Computed values

Calculations on K4W2OCl10 [Fmmm, orthorhombic] with optB88-vdW yield a density of states within about 0.4 eV of the Fermi level of 0.617 states/eV per atom.
With r2SCAN+SOC, we obtain for a neutral Sc-on-Pt antisite (site 2 of 2) in Sc5Pt4Ga [P4/mmm] (40-atom cell, from the pure elements) (remark: doubtful: it includes the strain energy of another functional's geometry) a defect formation energy of 2.40 eV.
With r2SCAN+rVV10, we obtain for a Mg4LaIr2(0 0 1) slab [P4_2/mnm, tetragonal] (d_slab = 10.0 Å) a calculated band gap of 0.00 eV.
Calculations on a neutral H interstitial in PtPd3In4 [R-3m, rhombohedral] (32-atom cell, μi = μi(pure element)) with GGA-PBEsol yield a defect formation energy of 0.59 eV.
With rev-vdW-DF2, we obtain for a nanosheet of GeSbSe [C2/m, monoclinic] (N = 2 layers) a cleavage energy of 0.41 J/m2.
With GGA-PBEsol, we obtain for a Nb dopant on a Hf site (3-fold site) in Hf3C2Si [P6_3/mmc, hexagonal] (1/18 substitution) a substitution energy of 0.54 eV.
With r²SCAN, we obtain for Y6In2N [Fm-3m] a lattice constant a of 9.715 Å, a density of 5.629 g/cm³, a mean distance to the nearest neighbour of 2.605 Å and a shortest distance between two atoms of 2.368 Å.
With MACE-MPA-0 (machine-learned potential), we obtain for In5Ge [Cmmm, orthorhombic] a volume of 26.0 Å³/atom.